{"compound": "PdPtSi", "space_group": "#216", "method": "PBEsol+DMFT", "largest paramagnetic-state d-shell local moment at long times [Bohr magnetons]": 0.019, "maximum short-time (τ = 0) d-shell moment [Bohr magnetons]": 0.758, "quasiparticle mass renormalization": 1.013}